Computed values

formula & space group & case & method & remark & result \\
\hline
Ga5ZnY & P4/mmm & - & r2SCAN+SOC & - & density of states within about 0.4 eV of the Fermi level 0.324 states/eV per atom \\
MnPt & P4/mmm & Ag substitutional on Mn, substituted fraction x = 1/16 & r2SCAN & - & density of states within about 0.4 eV of the Fermi level 0.347 states/eV per atom; spin polarisation near the Fermi level -0.41 %; net spin moment of the cell 4.324 μB; largest spin moment on one atom 4.162 μB \\
Cu7GaPt8 & C2/m & dopants close together & r2SCAN & - & density of states within about 0.4 eV of the Fermi level 0.448 states/eV per atom \\
ScY5Sb6 & C2/m & Ge substitutional on Sb (site 2 of 2), substituted fraction x = 1/18 & BLYP & - & density of states within about 0.4 eV of the Fermi level 0.198 states/eV per atom \\
GaTa3C & Cmcm & - & HSE06 & - & density of states within about 0.4 eV of the Fermi level 0.293 states/eV per atom \\
V2TiSb & P4_2/mmc & neutral antisite vanadium on the Ti sublattice, 32-atom supercell & v2-sregTM & - & density of states within about 0.4 eV of the Fermi level 1.171 states/eV per atom \\
NiIrV6 & Pm-3 & Fe substitutional on Ir, substituted fraction x = 1/4 & HSE06 & - & density of states within about 0.4 eV of the Fermi level 0.654 states/eV per atom \\
TaCs2Br2I4 & C2/m & Ba substitutional on Cs, substituted fraction x = 1/8 & r2SCAN & - & density of states within about 0.4 eV of the Fermi level 0.733 states/eV per atom \\
Al3Cu2Sc & P6/mmm & neutral Cu-site vacancy, 36-atom supercell & HSE06 & - & density of states within about 0.4 eV of the Fermi level 0.242 states/eV per atom \\
Tl2AgPdCl6 & Fm-3m & - & r2SCAN+SOC & - & density of states within about 0.4 eV of the Fermi level 0.254 states/eV per atom \\
V2MgO4 & P3m1 & Mn substitutional on vanadium (site 6 of 6), substituted fraction x = 1/12 & vdW-DF-cx & - & density of states within about 0.4 eV of the Fermi level 0.601 states/eV per atom; spin polarisation near the Fermi level 88.34 %; net spin moment of the cell 25.88 μB; largest spin moment on one atom 4.408 μB \\
AlCu6Co & R-3m & Mn substitutional on Co, substituted fraction x = 1/4 & r2SCAN & - & density of states within about 0.4 eV of the Fermi level 0.336 states/eV per atom; spin polarisation near the Fermi level -14.55 %; net spin moment of the cell 9.764 μB; largest spin moment on one atom 3.940 μB \\
Rh5Mg2B2Ge & P4/mbm & Zn substitutional on Mg, 25% Zn substitution & PBEsol & - & density of states within about 0.4 eV of the Fermi level 0.229 states/eV per atom \\
TiAl3-type Pd3In & I4/mmm & Hg substituting for In, 1 in 8 & BEEF-vdW & - & density of states within about 0.4 eV of the Fermi level 0.552 states/eV per atom \\
ZrTiTe4 & P2/m & Sn substituting for Te (next to 1 Ti and 2 Zr), 1 in 16 & r2SCAN & - & density of states within about 0.4 eV of the Fermi level 0.507 states/eV per atom \\
Pt2ZrMg3 & Pmc2_1 & neutral Mg-site vacancy (next to 6 Mg, 4 Pt and 2 Zr), 24-atom supercell & r2SCAN-L & - & density of states within about 0.4 eV of the Fermi level 0.543 states/eV per atom \\
Al2InGa3As2Sb4 & C2 & - & HSE12s & - & density of states within about 0.4 eV of the Fermi level 0.325 states/eV per atom \\
LiAg3Ru2O6 & C2/m & Al substituting for Ru, 1 in 6 & PBEsol & doubtful: two programs disagree under PBEsol & density of states within about 0.4 eV of the Fermi level 0.384 states/eV per atom; net spin moment of the cell 10.98 μB; largest spin moment on one atom 1.313 μB \\
Ti4HfN4 & I4/m & neutral Ti-site vacancy, 36-atom supercell & WC & - & density of states within about 0.4 eV of the Fermi level 0.417 states/eV per atom \\
Nb14MoIn & P4/mmm & Ta substituting for Nb (site 2 of 5), 1 in 28 & PBEsol & - & density of states within about 0.4 eV of the Fermi level 1.058 states/eV per atom \\
GaNb2C & R-3m & Cd substitutional on Ga, substituted fraction x = 1/7 & r2SCAN+SOC & - & density of states within about 0.4 eV of the Fermi level 0.427 states/eV per atom \\
TaYN2 & R-3m & O substitutional on N, substituted fraction x = 1/14 & HISS & - & density of states within about 0.4 eV of the Fermi level 0.251 states/eV per atom \\
C49 TiSi2 & - & - & HSE06 & - & density of states within about 0.4 eV of the Fermi level 0.216 states/eV per atom \\
NbHf2Al4C6 & R-3m & In substitutional on Al (4-fold site), substituted fraction x = 1/16 & PBEsol & - & density of states within about 0.4 eV of the Fermi level 0.187 states/eV per atom \\
Ru4YLa & F-43m & neutral antisite Ru on the Y sublattice, 24-atom supercell & r2SCAN+SOC & - & density of states within about 0.4 eV of the Fermi level 1.357 states/eV per atom \\
Al4CuRu & P4/nbm & - & v2-sregTM & - & density of states within about 0.4 eV of the Fermi level 0.423 states/eV per atom \\
ReMo3S4Se4 & P3m1 & Te substitutional on Se (site 3 of 4), substituted fraction x = 1/12 & r2SCAN & - & density of states within about 0.4 eV of the Fermi level 0.349 states/eV per atom \\
Bi2Ni4Sb2As3P & P1 & - & HSE06 & - & density of states within about 0.4 eV of the Fermi level 0.264 states/eV per atom \\
Ge2Si13C & Cm & neutral Si-site vacancy (site 10 of 13), 32-atom supercell & mTASK & doubtful: a label or description may not fit the structure that was computed & density of states within about 0.4 eV of the Fermi level 0.138 states/eV per atom \\
VTaN & Cm & - & PBEsol & - & density of states within about 0.4 eV of the Fermi level 0.521 states/eV per atom \\
AlPt2MgBa & I-4m2 & - & HSE06 & - & density of states within about 0.4 eV of the Fermi level 0.388 states/eV per atom \\
Sn2InY2 & P4/mbm & neutral antisite Y on the In sublattice, 30-atom supercell & GAM & - & density of states within about 0.4 eV of the Fermi level 0.619 states/eV per atom \\